crystal & symmetry & system & theory & Seebeck coefficient at 900 K (doping 1e+18 per cm³) [μV/K] & Seebeck coefficient at 900 K (doping 1e+19 per cm³) [μV/K] & Seebeck coefficient at 900 K (doping 1e+20 per cm³) [μV/K] & Seebeck coefficient at 900 K (doping 1e+21 per cm³) [μV/K] \\
\hline
tetragonal La2GeMoO8 & I-4, tetragonal & free holes & HSE06 + SOC & 862 & 664 & 466 & 267 \\